Calculated properties

Calculations on the sulfur-vacancy pair (S_C–V_Si) in 4H-silicon carbide (on a hexagonal C lattice site and a quasi-cubic Si lattice site, total spin moment 1 μB in the -1 charge state and 0 μB in the -2 charge state) with HSE06 yield a mass-weighted displacement ΔQ between the charge states (-1/-2) of 0.80 amu^½ Å and a largest displacement of an atom between the charge states (-1/-2) of 0.07 Å.
Calculations on a Ge atom (bonded to 4 Si at 2.38 to 2.40 Å; 2.6 Å from the defect's centre; 7.7 Å into the Si0.5Ge0.5 from the other interface) at interstitial H (charge -1; 7.5 Å into the Si0.5Ge0.5 from the interface) in a stack of pseudomorphic Si0.5Ge0.5 on Si(001) with HSE06 ΔSCF (remark: atoms' shifts narrowly missed their lab check; one small model of the interface) yield a core-level Ge 2p binding-energy shift (relative to the same atom without the defect) of -0.33 eV.
With HISS, we obtain for the carbon-vacancy pair (C_As–V_As) in zinc-blende gallium arsenide (space group F4̄3m, cubic) (net magnetization 1 μB (q = +1), 0 μB (q = 0)) (remark: one charge is never the lowest (negative U)) a mass-weighted displacement ΔQ between the charge states (+1/0) of 9.25 amu^½ Å and a largest displacement of an atom between the charge states (+1/0) of 0.82 Å.
Calculations on V,N-codoped polar orthorhombic HfO₂ (Pca2₁) with V on 12.5% of cation sites and N on 6.25% of anion sites (mechanically free, single Hf₂₈V₄O₆₀N₄ SQS, monodomain, long axis as 1, polarization as 3, sign of P taken from the fluorite reference) with r2SCAN+rVV10 (remark: not checked against measurements) yield a piezoelectric constant e33 of -1.99 C/m², a piezoelectric constant e31 of -2.97 C/m², a piezoelectric constant e32 of -1.62 C/m², a piezoelectric constant e15 of -0.51 C/m² and a piezoelectric constant e24 of 0.51 C/m².
With DD-r2SCAN, we obtain for the strontium-copper pair (Sr_Hf–Cuᵢ) in monoclinic hafnium oxide (minimum-energy configuration at every charge state) (remark: not checked against measurements) a relaxation volume (charge +1, Fermi level at the valence band top) of 20.6 Å³, a relaxation volume (charge +1, Fermi level at the conduction band bottom) of 21.9 Å³, a slope of the formation energy with tensile biaxial strain in the (001) plane (charge +1, Fermi level at the valence band top) of -400 meV/% and a slope of the formation energy with tensile strain under uniaxial stress along [100] (charge +1, Fermi level at the valence band top) of -200 meV/%.
Calculations on the reaction Al(acac)(CH3)2* → Al(acac)(CH3)* + CH3* on Pt(111) (acac: acetylacetonate) with r2SCAN+rVV10//rev-vdW-DF2 (remark: the same calculation in rev-vdW-DF2 missed its lab check; a bond is so stretched that an adsorbate may be little more than its pieces) yield an activation barrier from the adsorbed reactant of 0.34 eV.
With rev-vdW-DF2, we obtain for the loss of one Cl atom from adsorbed RhCl(CO)₂ to the Rh(211) surface, leaving Rh(CO)₂* and Cl*, at a chlorine precoverage of 5.6 atoms per nm² (cell cross-section 1.07 nm^2) (remark: this method missed its lab check on clean surfaces' barriers; any barrier to entering the layer is left out; no saddle, and the path may rise further) an energy of the proposed path's top relative to the gas-phase reactant of -2.86 eV.
Calculations on B migration by the interstitial mechanism in Ta2AlC (space group P63/mmc) (at rest B takes a site of C and pushes that atom out) with PBEsol on rescaled r2SCAN geometries (remark: not checked against measurements; the lowest interstitial has a host atom off its site, which may take a high barrier to reach; in the undisturbed crystal it would dissolve less, bind to vacancies more strongly and perhaps move faster; reaching this path from the most stable site may cost more) yield a migration barrier for diffusion in three dimensions (without zero-point energy) of 4.05 eV and a migration barrier for diffusion in three dimensions (with zero-point energy from r2SCAN) of 4.02 eV.
Calculations on gold on the gallium site in luzonite Ga₀.₇₅Al₀.₂₅As (ordered alloy) with r2SCAN with HSE06 band edges (remark: such peaks were too low in GaN) yield an emission peak if radiative (hole capture at charge -2) of 0.71 eV.
Calculations on a C atom (in C9H17N2Zr; bonded to 3 H and N; C-N 1.47 Å; one of 2 alike) of the adsorbed product of the step O-H* + ZrCp(NMe2)3 → O-Zr(C5H5)(NMe2)2* + HNMe2 on hydroxylated monoclinic ZrO₂(001) surface (7.5 bridging OH/nm²) (surface concentration Γ = 0.93 nm⁻²) with r2SCAN on r2SCAN+rVV10 geometries (remark: the product may have lower forms) yield a Bader charge of C (ground state) of 0.32 e, a Bader charge of C (with the core hole, counting its charge) of -0.81 e and an adsorbate's gain of Bader electrons with the core hole (which overstates the charge transfer) of 0.16.
Calculations on one monolayer of Si₂STe in the SnS structure type, oriented with Si,S above and Si,Te below (lowest-energy 3×1 search result, polar form's cell, space group P1) with r2SCAN+rVV10 (remark: not checked against measurements; the gap closes away from the polar form, so it's sensitive to the k-mesh; only roughly relaxed, and may have returned to the polar or another known form) yield an energy relative to the polar form of -541.00 meV per 4-atom cell.
With r2SCAN with semicore states, we obtain for an O atom (bonded to 3 In and 1 Ga at 1.96 to 2.24 Å) in amorphous oxide of In and Ga in the atomic ratio 3:1 (undefected host, quenched structure no. 8) (remark: such values missed their lab check; a learned potential made the glass) a quadrupole coupling C_Q of ¹⁷O of -3.09 MHz.
Calculations on a wurtzite AlN(0001) film sandwiched between Ni-terminated NiSi₂(001) electrodes under short-circuit conditions (8 cation planes thick, fluorite-type NiSi2 strained to fit the film, abrupt single-domain model, polarized from bottom to top, with one N vacancy in the outermost layer at the bottom interface, one per 75 Å², neutral cell, planes counted from the interface that the polarization points away from) with r2SCAN+rVV10 (remark: not checked against measurements; an electrode reconstructed) yield a defect-induced band shift relative to the Fermi level in cation plane 7 of -0.02 eV and a defect-induced band shift relative to the Fermi level in cation plane 8 of 0.00 eV.
With RPBE on r2SCAN geometries, we obtain for titanium diffusion via vacancies in tantalum nitride (space group P6̄2m, hexagonal) (at a Ta lattice site with a paired Ta vacancy, rich limits bounded by the pure elements or by spontaneously forming vacancies, no competing compounds included) (remark: the same calculation in r2SCAN missed its lab check; may not be converged with the cell's size; diffusion in real samples may be far faster) an activation energy of diffusion with equilibrium vacancies (Ta-rich) of 5.99 eV and an activation energy of diffusion with equilibrium vacancies (N-rich) of 4.03 eV.
With optB86b-vdW, we obtain for a 6-layer stack of WSe2 in AbA CaC AbA BcB AbA BcB stacking (sites lettered from the bottom, anions in capitals) (remark: not checked against measurements; sensitive to the choice of valence shells) an interlayer binding energy (per interface) of 24.84 meV/Å².
Calculations on the gas-phase ligand exchange NbH3Cl2 + SiH4 → NbH4Cl + SiH3Cl with transition-state theory with Eckart tunneling on PBE0-D3(BJ)//ωB97X-D3(BJ) (remark: not checked against measurements) yield a log10 of the rate constant in cm³ molecule⁻¹ s⁻¹ (100 °C, high-pressure limit) of -25.9, a log10 of the rate constant in cm³ molecule⁻¹ s⁻¹ (200 °C, high-pressure limit) of -22.1, a log10 of the rate constant in cm³ molecule⁻¹ s⁻¹ (300 °C, high-pressure limit) of -20.0 and a log10 of the rate constant in cm³ molecule⁻¹ s⁻¹ (400 °C, high-pressure limit) of -18.9.